DFT results

[r²SCAN ΔSCF on HSE06 geometries] a-HfO2 on a-In3GaZn2O8, O atom (bonded to 3 Hf at 1.99 to 2.61 Å and 1 Ag at 2.35 Å; bonded to the added Ag; 1.2 Å into the amorphous HfO2 from the interface) at interstitial Ag (charge +1; 0.5 Å into the amorphous In3GaZn2O8 from the interface) in a stack (remark: atoms' shifts narrowly missed their lab check; one small model of the interface; includes a wider rearrangement of the stack; atoms move off their sites): O 1s BE shift vs. the same atom without the defect = 0.31 eV
[RPBE] Ta adatom on Mo(110), unreacted with the surface (remark: the same calculation in r2SCAN+rVV10 missed its lab check): −E_ads, relative to the free atom (positive for stable adsorption) = 6.41 eV
[r²SCAN+rVV10] bare W(110), N atom (in C4H12N2Sn; bonded to 2 C and Sn, and to W of the surface) of reacted Sn(NMe2)4 (split into C4H12N2Sn (on W) and 2 × C2H6N (on W)), coverage 0.88 per nm² (remark: other products may be lower): N–C bond length = 1.46 Å, N–Sn bond length = 2.18 Å, N–W bond length to the surface = 2.32 Å, z − z(top heavy atom of the adsorbate-free surface) = 2.4 Å
[r²SCAN+rVV10] lanthanum-doped Hf0.5Zr0.5O2, monoclinic P21/c polymorph, 6.25% cation-site substitution, 1.56% of O sites vacant as compensation, epitaxially strained to the (001) plane of the polar phase at -2% biaxial strain, in its own lowest-energy orientation, single Hf15Zr15La2O63 SQS (remark: not checked against measurements): relative energy with respect to the ferroelectric Pca2_1 film = -3.4 meV per formula unit